First-principles data

excess Mo atom in non-crystalline SrTiO3, in the +1 charge state, mean over the most stable site of each cell by DFT-r2SCAN (remark: this method missed its lab check; a learned potential made the glass) → shortest interatomic distance from Mo 1.98 Å